inverse Heusler Mn2FeAl [F-43m]; rev-vdW-DF2+SOC (remark: doubtful); density of states within about 0.2 eV of the Fermi energy: 1.216 states/eV per atom; largest single-site spin moment (m_max): 2.220 μB; largest single-atom μ_orb (magnitude): 0.034 μB
C11b PdTi2, (100) plane strained biaxially by -4.5%; DFT (r2SCAN); density of states within about 0.2 eV of the Fermi energy: 0.755 states/eV per atom; average band velocity magnitude at EF: 3.662 10⁵ m/s; ΔE vs. the undeformed cell: 48.66 meV/atom; mean in-plane stress (negative in compression): -9.987 GPa